Simulation summary

| Crystal | Symmetry | Case | Functional | Remark | Result | experiment |
|---|---|---|---|---|---|---|
| monoclinic CaGa4O7 | C2/c | - | PBE+D3 | - | computed Eg 2.49 eV | - |
| triclinic In5Ga3O12 | P1 | +2% biaxial strain parallel to (001), zero out-of-plane strain | LDA | - | computed smallest direct gap 0.761 eV | - |
| monoclinic K6Si2O7 | P2_1/c | uniaxial [010] strain of +0.8% | r2SCAN | - | strain-induced change in total energy 0.210 meV/atom; uniaxial stress σ (positive in tension) 0.495 GPa | - |
| ZnFePBr | - | sheet | PBEsol | not the ground state | density of states within about 0.2 eV of the Fermi energy 0.503 states/eV per atom; spin polarization ratio near the Fermi energy -52.89 %; largest atomic spin magnetic moment 2.427 Bohr magnetons | - |
| gallium arsenide | - | (001) biaxial strain, ε = -0.8% | GW (G₀W₀@PBE) | - | computed Eg 0.65 eV | unstrained GaAs (zincblende, F-43m): band gap 1.4 eV |
| hexagonal germanium telluride | P6_3/mmc | at the lattice parameters of SnTe | GLLB-SC | - | effective mass of electrons 0.15 m_0 | - |
| rhombohedral GaBAsSb | R3m | - | LDA | - | density of states within about 0.2 eV of the Fermi energy 0.363 states/eV per atom; average vF 8.961 10⁵ m/s | - |
| tetragonal Y2PtZn | P4/mmm | (001) biaxial strain, ε = -0.5% | PBE | without LO-TO splitting | highest Γ-point phonon frequency 180 cm^-1 | - |
| orthorhombic YScAlN3 | Imm2 | uniaxial [001] strain of +1.2% | PET-OMat-S (machine-learned potential) | - | strain-induced change in total energy 1.805 meV/atom; uniaxial stress σ (positive in tension) 4.056 GPa | - |
| orthorhombic SnSi3O8 | Cmmm | - | r2SCAN | - | V/N 8.8 Å³ per atom | - |
| monoclinic Co2Pd2Si3Ge | Pm | - | PET-OMat-S (machine-learned potential) | - | polycrystalline shear modulus in the Voigt-Reuss-Hill approximation 67.92 GPa; E_Hill 178.3 GPa; Hill-averaged Poisson ratio 0.313; longitudinal acoustic velocity (polycrystalline average) 5.830 km s⁻¹; polycrystalline transverse sound velocity 3.042 km s⁻¹; elastic-constant Debye temperature TD 422.6 K | - |
| Al4TeSe2S | - | sheet | PBE+D3(BJ) | - | effective mass of electrons 0.46 m_0 | - |